{"formula": "Sn8Zn7Cu15PbAgS32", "sg": "P1", "xc": "r2SCANh", "formation enthalpy [eV atom⁻¹]": -0.57}
{"formula": "GeSbTe", "sg": "P3m1", "xc": "r2SCAN+rVV10", "formation enthalpy [eV atom⁻¹]": -0.02}
{"formula": "Al2GaTe3", "sg": "C2/m", "xc": "r2SCAN+rVV10", "formation enthalpy [eV atom⁻¹]": -0.44}
{"formula": "Os7Ce4", "sg": "P-3m1", "xc": "DFT-r2SCAN", "formation enthalpy [eV atom⁻¹]": -0.07}
{"formula": "Tb2BaS4", "sg": "Pnma", "xc": "DFT-r2SCAN", "formation enthalpy [eV atom⁻¹]": -2.49}
{"formula": "Au2Ti3N2", "sg": "R-3m", "xc": "DFT-r2SCAN", "formation enthalpy [eV atom⁻¹]": -1.24}
{"formula": "Co3Pt4", "sg": "R-3m", "xc": "DFT-r2SCAN", "formation enthalpy [eV atom⁻¹]": -0.08}
{"formula": "AlNi4Fe3", "sg": "I4/mmm", "xc": "DFT-r2SCAN", "formation enthalpy [eV atom⁻¹]": -0.20}
{"formula": "HfRbAsSe", "sg": "R3m", "xc": "DFT-r2SCAN", "formation enthalpy [eV atom⁻¹]": -1.25}
{"formula": "NbTaTi3C4N", "sg": "Cm", "xc": "DFT-r2SCAN", "formation enthalpy [eV atom⁻¹]": -1.07}
{"formula": "BiLi2AsS4", "sg": "P2_1", "xc": "r2SCAN+D4", "formation enthalpy [eV atom⁻¹]": -0.75}
{"formula": "VRa2O2N2H", "sg": "Pnma", "xc": "r2SCAN+D4", "formation enthalpy [eV atom⁻¹]": -1.89}
{"formula": "Cd2Pb2SrS3F4", "sg": "C2", "xc": "DFT-r2SCAN", "formation enthalpy [eV atom⁻¹]": -2.05}
{"formula": "PbF3", "sg": "P-31c", "xc": "HSE06+D3", "formation enthalpy [eV atom⁻¹]": -2.03}
{"formula": "In2AuNaS4", "sg": "I-42m", "xc": "DFT-PBEsol", "formation enthalpy [eV atom⁻¹]": -0.56}
{"formula": "RbPbBr3", "sg": "Cmcm", "xc": "r2SCAN+rVV10", "formation enthalpy [eV atom⁻¹]": -1.45}
{"formula": "Ru7Co", "sg": "P-6m2", "xc": "DFT-r2SCAN", "formation enthalpy [eV atom⁻¹]": 0.08}
{"formula": "La2Sr29O32", "sg": "I4/mmm", "xc": "DFT-r2SCAN", "formation enthalpy [eV atom⁻¹]": -3.01}
{"formula": "BaGeC", "sg": "Immm", "xc": "DFT-r2SCAN", "formation enthalpy [eV atom⁻¹]": -0.50}
{"formula": "Sn6Cd6IrLa4", "sg": "Im-3m", "xc": "DFT-r2SCAN", "formation enthalpy [eV atom⁻¹]": -0.54}
{"formula": "ZnMg4S5", "sg": "P2_1", "xc": "DFT-r2SCAN", "formation enthalpy [eV atom⁻¹]": -1.52}
{"formula": "Al25Y2N27", "sg": "F222", "xc": "DFT-r2SCAN", "formation enthalpy [eV atom⁻¹]": -1.55}
{"formula": "PdNiP4", "sg": "P-1", "xc": "r2SCAN+rVV10", "formation enthalpy [eV atom⁻¹]": -0.45}
{"formula": "AlZr", "sg": "P4/mmm", "xc": "DFT-r2SCAN", "formation enthalpy [eV atom⁻¹]": -0.48, "experimental value": "AlZr (Cmcm): formation enthalpy -85 kJ/mol"}
{"formula": "La4O4TeF2", "sg": "I4/mmm", "xc": "DFT-r2SCAN", "formation enthalpy [eV atom⁻¹]": -3.77}
{"formula": "HgY7La2N9", "sg": "P4/mmm", "xc": "DFT-r2SCAN", "formation enthalpy [eV atom⁻¹]": -1.73}
{"formula": "Na2CaCu2Si2Se6", "sg": "C2", "xc": "r2SCAN+rVV10", "formation enthalpy [eV atom⁻¹]": -0.92}
{"formula": "GaCsC9Te2", "sg": "C2/m", "xc": "r2SCAN+rVV10", "formation enthalpy [eV atom⁻¹]": -0.24}
{"formula": "Al2CuLi6", "sg": "R-3m", "xc": "DFT-r2SCAN", "formation enthalpy [eV atom⁻¹]": -0.10}
{"formula": "PtCa2", "sg": "Fm-3m", "xc": "DFT-r2SCAN", "formation enthalpy [eV atom⁻¹]": -0.80}
{"formula": "SnSrAs", "sg": "P4/nmm", "xc": "DFT-PBEsol", "formation enthalpy [eV atom⁻¹]": -0.76}
{"formula": "TaCo24Se50", "sg": "C2/m", "xc": "r2SCAN+rVV10", "formation enthalpy [eV atom⁻¹]": -0.33}